We ran r2SCAN meta-GGA on AgCd₂AlSe₄ (Cm, No. 8) (-1.5% uniaxial strain along [100]) and found that its strain energy Es is 0.823 meV/atom and its axial stress under uniaxial loading (tensile positive) is -0.599 GPa.
We ran r2SCAN meta-GGA on naquite (FeSi) (-3% biaxial strain in the (110) plane) and found that its strain energy Es is 35.06 meV/atom and its avg. in-plane stress (+ = tension) is -18.34 GPa.